Simulation summary

crystal, system, functional, remark, result
H-passivated Ge(100)-2×1 surface made up of H–Ge–Ge–H dimers, "band of the symmetric C-H stretch of CH3 bonded to N (6 modes per cell) at the reacting site after the step Ge-H* + Hf(NMe2)4 → Ge-Hf(NMe2)3* + HNMe2, cell area 1.3 nm²", rev-vdW-DF2, the product may have lower forms, harmonic wavenumber (intensity-weighted mean) 2864 cm-1
the CsCl-type RuAl(110) / 3 atomic planes of Ta-terminated rock-salt TaN(111) / CsCl-type RuAl(110) junction, "listed from the bottom up, matched at 8:12:8 surface cells, strained by up to 3%, each crystal's close-packed rows turned from the last one's by 7° then 7°", DFT (PBEsol), the same calculation in r2SCAN missed its lab check; an idealized interface, work of adhesion (between the TaN and the upper RuAl) 5.40 J/m²
gaseous Fe(CO)(NO)2, name: carbonyldinitrosyliron, binary-encounter-Bethe (BEB) theory on Hartree-Fock orbitals with an ωB97M-V threshold, not checked against measurements; its ionization threshold is unsure; Hartree-Fock's electronic state may differ from DFT's; spin-contaminated, total electron-impact ionization cross section at 70 eV 9.95 Å²; total electron-impact ionization cross section at 100 eV 10.5 Å²; total electron-impact ionization cross section at 200 eV 9.39 Å²; total electron-impact ionization cross section at 500 eV 6.14 Å²; total electron-impact ionization cross section at 1000 eV 3.90 Å²
N on O's site in amorphous In-Ga-Zn oxide (In:Ga:Zn = 1:1:2), "at an O site originally bonded to Ga at 1.92 Å, Zn at 1.94 Å, Zn at 2.03 Å, In at 2.20 Å, Fermi level at the conduction band minimum, against ½N2 and ½O2", HISS, "a learned potential made the glass; not checked against measurements, and a related check on crystals missed; a single hole may be bound too weakly; one site in one model", formation energy (charge 0) 5.13 eV
interstitial H in the SiO2/Si(110) interface region, "3.4 Å into the Si from interface 2, bonded to 2 Si at charge +1, bonded to 1 Si at charge -1, Fermi level at the VBM of Si, against H2 molecules", DFT (r2SCAN), one site in one model; its depth differs with its charge; not checked against measurements, formation energy (charge +1) 0.85 eV; formation energy (charge -1) 2.18 eV
CO2 adsorbed on Si-terminated MnP-type RhSi(011) (axes b < a < c), -, r2SCAN+rVV10//rev-vdW-DF2, the same calculation in rev-vdW-DF2 missed its lab check on binding energies, harmonic free energy of adsorption at 10 Pa (200 °C) 0.25 eV; harmonic free energy of adsorption at 10 Pa (300 °C) 0.49 eV; harmonic free energy of adsorption at 10 Pa (400 °C) 0.73 eV
(3 OH + H2O)/AlN(0001) with one adsorbate atop every surface Al, "band of the O-H stretch of OH bonded to Al (2 modes per cell), cell area 1.0 nm²", r2SCAN+rVV10, the slab has an unscreened polarization field; noisy force constants, Cartesian force constant between the bond's two atoms (along the bond) 49.1 eV/Å²
phosphosilicate glass (PSG) with P:Si = 1:8 (Si32P4O74 model), "reaction P=O + HF → P(F)-OH of one molecule with one P=O bond, at one 1.46 Å bond picked for a low transition state, with the attacked P bonded to 4 O, and the double bond's O to 1 P, in the product", r2SCAN+rVV10, the glass is a bond-switching model, distance from the attacked P to the double bond's O 1.58 Å; distance from the attacked P to the molecule's F 1.71 Å; distance from the molecule's F to the transferred H 2.06 Å; distance from the double bond's O to the transferred H 0.98 Å
breaking of the silicon-silicon bond in Si(OH)3-SiH3 (a molecular model of silicon) by the F⁻ ion in water, "with 3 extra explicit water molecules and 1 M etchant, via an associative route", r2SCAN-D4/SMD//B3LYP-D4, this method missed its lab check, "Gibbs energy of the reactant complex relative to the separated reactants (25 °C) 3.1 kJ/mol; Gibbs energy of the first transition state relative to the separated reactants (Si-F forms, 25 °C) 37.7 kJ/mol; Gibbs energy of the first intermediate relative to the separated reactants (adduct, 25 °C) 24.7 kJ/mol; Gibbs energy of the second transition state relative to the separated reactants (Si-Si breaks, 25 °C) 46.4 kJ/mol; Gibbs energy of the second intermediate relative to the separated reactants (with the bond broken and a new group on the center, 25 °C) 13.5 kJ/mol; Gibbs energy of the third transition state relative to the separated reactants (H transfer, 25 °C) 9.2 kJ/mol"
otherwise H-covered Si(001)-2×1, "reaction BCl3(g) → BCl2* + Cl* (dissociative adsorption) at the two atoms of one dimer (bare Si and bare Si), 2.36 nm² cell", r2SCAN+rVV10, not checked against measurements, reaction energy (from the separated reactants to the product) -2.49 eV
gas-phase reaction SnMe3(NHMe) → SnHMe3 + HN=CH2, -, CCSD(T)//PBE0-D3(BJ), not checked against measurements, reaction enthalpy at 298 K 101.5 kJ/mol
polar Pca2₁ phase of Hf0.5Zr0.5O2 with 6.25 cat.% Ca and compensating vacancies on 3.12% of O sites, "biaxially strained (-2%) (111) film, one Hf15Zr15Ca2O62 special quasi-random supercell, monodomain state, direction 1 the long axis and direction 3 the polar axis, with P measured from fluorite", DFT (r2SCAN), not checked against measurements, elastic constant C11 382 GPa; elastic constant C22 379 GPa; elastic constant C33 384 GPa; elastic constant C23 131 GPa; elastic constant C13 131 GPa; elastic constant C12 162 GPa